Simulation summary

crystal & symmetry & functional & undoped Seebeck coefficient (900 K) [μV/K] \\
\hline
gamma-GaSe & R3m & HSE06 with spin–orbit coupling & -142 \\